Computed values

Compound & Space group & Method & Result \\
\hline
BaSr2F8 & Cm & r²SCAN & energy above the hull (EAH) 71 meV/atom; E_coh per atom 4.54 eV per atom; theoretical density 4.39 g cm⁻³ \\
trigonal ordered Zr1.5Ti0.5CSe & P3m1, No. 156 & r²SCAN & calculated electronic band gap 0.00 eV \\
tetragonal TaPd6Ag & P4/mmm, No. 123 & r²SCAN & heat of formation -0.33 eV per atom \\
monoclinic Ba8Ge2P & C2/m, No. 12 & r²SCAN & minimum Ba–P interatomic distance 3.27 Å; minimum Ba–Ge interatomic distance 3.38 Å \\
cubic Mg2CuAg & Fm-3m, No. 225 & r²SCAN & volume per atom 16.7 Å3/atom \\
tetragonal La2MgPt2 & P4/mbm, No. 127 & r²SCAN & imaginary part of the dielectric constant due to interband transitions at 0.5 eV 72; imaginary part of the dielectric constant due to interband transitions at 0.75 eV 47; imaginary part of the dielectric constant due to interband transitions at 1 eV 26; imaginary part of the dielectric constant due to interband transitions at 1.25 eV 20; imaginary part of the dielectric constant due to interband transitions at 1.5 eV 23; imaginary part of the dielectric constant due to interband transitions at 2 eV 11 \\
MgSe2O5 & Pbcn & HSE & calculated Eg (direct) 4.40 eV; calculated E_gap with SO coupling 4.39 eV \\
triclinic Zr6ZnN & P-1, No. 2 & r²SCAN & elastic constant C24 23.2 GPa; elastic constant C25 -1.7 GPa; elastic constant C26 0.3 GPa; elastic constant C34 5.9 GPa; elastic constant C35 -9.7 GPa; elastic constant C36 7.4 GPa \\
YPdPt2Ge2 & P-3m1 & r²SCAN & shear modulus of elasticity 44.2 GPa; E-modulus 120 GPa; negative ratio of transverse to axial strain 0.36; theoretical density 11.4 g cm⁻³; K 133 GPa; universal anisotropy 2.1 \\
LaCo2SiP & I4mm & r²SCAN & 3p orbital population per Si atom (occupied states) 2.9; normalized first moment of the occupied Si 3p projected density of states about EF -3.44 eV; 3p orbital population per P atom (occupied states) 3.7; normalized first moment of the occupied P 3p projected density of states about EF -4.40 eV \\
tetragonal ordered LaRh2Sb0.5As1.5 & P-4m2, No. 115 & r²SCAN & worst-axis ρ0λ 29.5 ×10⁻¹⁶ Ω m²; current spin polarization 13 % \\
tetragonal TlAgPbF6 & P42nm, No. 102 & HSE & calculated Eg (direct) 3.49 eV; calculated E_gap with SO coupling 3.33 eV; calculated lowest direct energy gap with spin–orbit effects 3.33 eV \\
hexagonal V4ZnGaC2 & P-6m2, No. 187 & r²SCAN & worst-axis ρ0λ 46.8 ×10⁻¹⁶ Ω m² \\
monoclinic Ba2Ca2Rh & C2/m, No. 12 & r2SCAN+rVV10 & heat of formation -0.17 eV per atom \\
LaPd8Cu4 & I4/mmm & r²SCAN & volume-normalised absorption cross-section of a small spherical particle in water over 400–700 nm 15 μm²/μm³; volume-normalised absorption cross-section of a small spherical particle in water over 700–1350 nm 5.3 μm²/μm³ \\
C8H8N4S & P-1 & r2SCAN+rVV10 & average Bader volume of C 9.7 Å³; average Bader volume of H 5.0 Å³; average Bader volume of N 12.5 Å³; average Bader volume of S 31.6 Å³ \\
rhombohedral MgScS2 & R-3m, No. 166 & r²SCAN & worst-axis ρ0λ 35.2 ×10⁻¹⁶ Ω m² \\
cubic Ba2PrSbO6 & Fm-3m, No. 225 & r²SCAN & electron band mass 0.40 m_0 \\
tetragonal LaRuRhGa2 & I-4m2, No. 119 & r²SCAN & unsigned quadrupole coupling constant (QCC) of Ru 80.9 MHz; max. NQR freq. (Ru) 24.3 MHz; EFG Vzz (Rh) 9.41 ×10²¹ V/m²; Rh-site field-gradient asymmetry parameter 0.00; EFG Vzz (Ga) -2.64 ×10²¹ V/m²; Ga-site field-gradient asymmetry parameter 0.57 \\
orthorhombic LiV2O5 & Pnma, No. 62 & r2SCAN+U & Curie–Weiss temperature -7.2 K \\
tetragonal Li2HgCl4 & P-42m, No. 111 & r2SCAN+rVV10 & electron band mass 0.45 m_0 \\
tetragonal HfZr2Pt & P4/mmm, No. 123 & r²SCAN & shear modulus of elasticity 55.1 GPa; E-modulus 145 GPa; negative ratio of transverse to axial strain 0.32; theoretical density 11.3 g cm⁻³; K 129 GPa; universal anisotropy 0.77 \\
rhombohedral YAu3F12 & R-3c, No. 167 & r²SCAN & minimum Au–F interatomic distance 1.90 Å; minimum Y–F interatomic distance 2.30 Å \\
rhombohedral Sc4Pd2Zn & R-3m, No. 166 & r²SCAN & unscreened free-carrier plasma energy ħω_p 3.05 eV; smallest principal Drude plasma energy ħω_p 2.98 eV; lowest plasmon energy 12.38 eV; plasmonic FOM (−Re ε/Im ε) at 633 nm 0.32; opaque-surface solar absorptance α_sol 43 %; fraction of daylight transmitted by a 10-nm-thick film 46 % \\